According to DFT-r2SCAN, tetragonal SiS2 (space group P42/nmc, tetragonal) has a shear modulus G of 18 GPa and a modulus of elasticity of 45 GPa. At the DFT-r2SCAN level, Heusler YCu2In (space group Fm-3m) (face: (1 0 0)) shows a {100} Wulff area fraction of 17 %. According to DFT-r2SCAN, trigonal Ir3Ge2 (space group P-3m1, trigonal) has a formation energy per atom of -0.17 eV per atom. At the DFT-r2SCAN level, tetragonal Sr23O22(O2)2 (space group P4/mmm, tetragonal) shows an average volume per atom of 17.3 Å³ per atom.